amorphous InGaO_x (In/Ga = 1/2), Ga atom (bonded to 4 O; 3.97 Å from the defect) at interstitial H (charge -1; as a hydroxyl; nearest metals Ga at 2.3 Å, Ga at 2.5 Å, In at 2.5 Å, Ga at 2.9 Å and In at 3.0 Å) by r²SCAN (remark: such values missed their lab check; a learned potential made the glass; metals trap two of the electrons, and in HSE06 such forms are almost never as stable as charge +1; includes a lasting rearrangement of the glass) => C_Q(⁷¹Ga) 14.4 MHz, quadrupole asymmetry parameter η 0.71
Ir(CH2CHCH2)(CO)3* + O* → Ir(CH2CHCH2)(CO)2* + CO2* on Ir(211) (7.7 O/nm² precoverage), 1.82 nm² cell by RPBE//rev-vdW-DF2 (remark: an adsorbed state may be short-lived; it may split as it lands; the barrier may be too high, as the path starts above the reactants' lowest state; a lower path, on which other bonds change too, may exist) => activation energy relative to the separately adsorbed reactants 1.61 eV
interfacial diffusion of S along the Ti-terminated Rh(111)–TiN(111) coincidence boundary, matched at 16:13 surface cells, rotated by 13.9°, TiN strained by -0.4% and -0.4% by RPBE (remark: the same calculation in r2SCAN missed its lab check; an idealized interface) => S interstitial(cy) migration barrier along [-101] 1.79 eV, S interstitial(cy) migration barrier along [1-21] 1.79 eV
osmium (P63/mmc, hexagonal), in tension along [10-10], other stresses relaxed by r²SCAN (remark: past the first instability in r2SCAN) => deformation energy ΔE at 15% strain in tension 435.0 meV per atom, deformation energy ΔE at 17.5% strain in tension 544.4 meV per atom, deformation energy ΔE at 20% strain in tension 650.9 meV per atom
clean (110) facet of InAs, etch step CHF3(g) → CHF2 (on 1 As) + F (on 1 In) (CHF3 breaking its C-F bond), 1.57 nm² cell by HSE06-D3(BJ)//r²SCAN+rVV10 (remark: its k-points omit Γ, so the gap may be too wide) => calculated band gap of the thin slab before the reaction step, including surface states 1.99 eV, energy of the highest occupied state of the initial slab, referenced to vacuum -5.54 eV, slab conduction band minimum (CBM) including surface states, relative to vacuum, before reaction -3.55 eV, calculated electronic band gap of the thin slab in the transition structure, with surface states included 2.00 eV, calculated E_g of the thin slab with adsorbed products, surface states included 2.01 eV
gaseous tBuBr, name: tert-butyl bromide by binary-encounter-Bethe (BEB) theory on G0W0 levels//ωB97X-D3(BJ) (remark: not checked against measurements) => k_ion (Maxwellian electrons, k_BT = 2 eV) 3.8e-16 m³/s, k_ion (Maxwellian electrons, k_BT = 3 eV) 3.3e-15 m³/s, k_ion (Maxwellian electrons, k_BT = 5 eV) 2.2e-14 m³/s, k_ion (Maxwellian electrons, k_BT = 10 eV) 1.1e-13 m³/s
RuCp2 adsorbed on bare TiN(111), ending in Ti, coverage 1.08 per nm², intact by r²SCAN+rVV10 (remark: partly dissociated, with a bond stretched by over 18%; may include a change of the slab's magnetic state; the slab's magnetism is unchecked; the slab's magnetism is probably much exaggerated; at best metastable, as a reacted form is lower in r2SCAN+rVV10) => deformation energy of the adsorbate 9.28 eV
surface-hydroxylated m-ZrO2(-111) (4.5 OH_br/nm²), N atom (bonded to 2 C and Si; accepting an H bond from O) of intact adsorbed SiH2(NEt2)2, coverage 0.75 per nm² by PBEsol ΔSCF on r²SCAN+rVV10 geometries (remark: its lab check passed, but had no case like this; a bond of the surface opens) => N 1s BE (vs. E_vac of the adsorbate-free surface, one-point calibration to experiment) 403.05 eV